{"compound": "TiMoNi₁₄", "space_group": "P4/mmm, no. 123", "method": "r2SCAN", "mean Bader atomic volume of titanium [Å³]": 8.7, "mean Bader atomic volume of molybdenum [Å³]": 12.7, "mean Bader atomic volume of nickel [Å³]": 11.1}
{"compound": "LaNiPdGa", "space_group": "P3̄m1, no. 164", "method": "r2SCAN", "number of electrons in occupied 5d states per La atom": 2.1, "occupied La 5d band center relative to the Fermi level [eV]": -2.52, "number of electrons in occupied 4f states per La atom": 0.2, "occupied La 4f band center relative to the Fermi level [eV]": -2.01, "number of electrons in occupied 3d states per Ni atom": 8.9, "occupied Ni 3d band center relative to the Fermi level [eV]": -1.91}
{"compound": "C₂₂H₂₇Cl₂NPb", "space_group": "C2, no. 5", "method": "r2SCAN+rVV10 shifted to the HSE06 gap", "589 nm refractive index for polarization 21° off the c-axis": 1.79, "b-axis refractive index at 589 nm": 1.82, "refractive index at 589 nm for light polarized at 63° to a": 1.83}
{"compound": "La₅AsSe₄", "space_group": "I4/mmm, no. 139", "method": "r2SCAN+rVV10", "imaginary part of the dielectric constant due to interband transitions at 0.5 eV": 13, "imaginary part of the dielectric constant due to interband transitions at 0.75 eV": 3.7, "imaginary part of the dielectric constant due to interband transitions at 1 eV": 2.1, "imaginary part of the dielectric constant due to interband transitions at 1.25 eV": 1.4, "imaginary part of the dielectric constant due to interband transitions at 1.5 eV": 1.5, "imaginary part of the dielectric constant due to interband transitions at 2 eV": 2.6}
{"compound": "Sc2AlB6", "space_group": "Pbam", "method": "r2SCAN", "mean Bader atomic volume of scandium [Å³]": 9.4, "mean Bader atomic volume of aluminum [Å³]": 4.4, "mean Bader atomic volume of boron [Å³]": 10.4}
{"compound": "Sc₂Ni₃CuSi₄", "space_group": "P4̄m2, no. 115", "method": "r2SCAN", "shortest Ni–Si bond length [Å]": 2.21, "shortest Cu–Si bond length [Å]": 2.32, "shortest Sc–Si bond length [Å]": 2.89}
{"compound": "CsPbPaS₄", "space_group": "Imma, no. 74", "method": "r2SCAN+rVV10", "number of electrons in occupied 5f states per Pa atom": 1.7, "barycentre of the filled part of the Pa 5f band referenced to the valence band edge Ev [eV]": -1.24, "number of electrons in occupied 3p states per S atom": 4.6, "barycentre of the filled part of the S 3p band referenced to the valence band edge Ev [eV]": -1.80}
{"compound": "Tl₄TeSe", "space_group": "P2₁/m, no. 11", "method": "r2SCAN+rVV10 shifted to the HSE06 gap", "n(589 nm) for E ⊥ bc": 4.32, "b-axis refractive index at 589 nm": 4.92, "refractive index along the c axis at 589 nm": 5.08}
{"compound": "CuCo₅S₈", "space_group": "F4̄3m, no. 216", "method": "r2SCAN", "log-log slope of magnetic moment versus volume": 1.62, "bulk modulus of elasticity [GPa]": 116}
{"compound": "Co₂ZrGe₄O₁₂", "space_group": "P4/nbm, no. 125", "method": "r2SCAN+U", "stiffness coefficient c11 [GPa]": 230, "stiffness coefficient c12 [GPa]": 119, "stiffness coefficient c13 [GPa]": 101, "stiffness coefficient c33 [GPa]": 240, "stiffness coefficient c44 [GPa]": 63.4, "stiffness coefficient c66 [GPa]": 63.6}
{"compound": "Li₂PbO₃ (lithium metaplumbate)", "space_group": "C2/c, no. 15", "method": "r2SCAN", "stiffness coefficient c11 [GPa]": 187, "stiffness coefficient c12 [GPa]": 67.2, "stiffness coefficient c13 [GPa]": 31.8, "stiffness coefficient c22 [GPa]": 182, "stiffness coefficient c23 [GPa]": 30.3, "stiffness coefficient c33 [GPa]": 145}
{"compound": "ScZrPd₃", "space_group": "C2/m, no. 12", "method": "r2SCAN", "shortest Sc–Pd bond length [Å]": 2.69, "shortest Zr–Pd bond length [Å]": 2.70}
{"compound": "Ra₃Np₂N₆", "space_group": "I4/mmm, no. 139", "method": "r2SCAN", "plasma frequency ωp [eV]": 1.78, "RMS Fermi velocity [×10⁵ m/s]": 2.02, "ρ0 × λ [×10⁻¹⁶ Ω m²]": 33.0, "lowest plasma frequency ωp [eV]": 0.46, "maximum plasma energy ħω_p [eV]": 2.15, "resistivity scaling figure of merit ρλ for the best axis [×10⁻¹⁶ Ω m²]": 22.5}
{"compound": "SrHfTe₃", "space_group": "C2/m, no. 12", "method": "HSE06", "calculated direct gap Eg^dir [eV]": 1.82, "calculated band gap with SOC [eV]": 1.01, "calculated spin-orbit-corrected direct band-gap energy [eV]": 1.64}
{"compound": "CuCoF₆", "space_group": "P1̄, no. 2", "method": "r2SCAN+U", "stiffness coefficient c44 [GPa]": 66.2, "stiffness coefficient c55 [GPa]": 61.9, "stiffness coefficient c66 [GPa]": 46.3, "stiffness coefficient c14 [GPa]": -27.9, "stiffness coefficient c15 [GPa]": -0.6, "stiffness coefficient c16 [GPa]": 3.2}
{"compound": "NiPdTe2", "space_group": "P-1", "method": "r2SCAN", "plasma frequency ωp [eV]": 3.62, "RMS Fermi velocity [×10⁵ m/s]": 4.84, "ρ0 × λ [×10⁻¹⁶ Ω m²]": 19.5, "lowest plasma frequency ωp [eV]": 2.77, "maximum plasma energy ħω_p [eV]": 4.22, "resistivity scaling figure of merit ρλ for the best axis [×10⁻¹⁶ Ω m²]": 14.7}